{"compound": "TiZrMg2O6", "space_group": "R3, no. 146", "system": "+3% biaxial strain in the (11-20) plane", "method": "mTASK", "median of the energy distribution of optical transitions [eV]": 8.697}
{"compound": "Au6Ge5", "space_group": "C2/m", "system": "on the lattice of Au6Sn5", "method": "HSE", "density of electronic states g(E) within roughly 0.4 eV on either side of the Fermi level [states/eV per atom]": 0.361}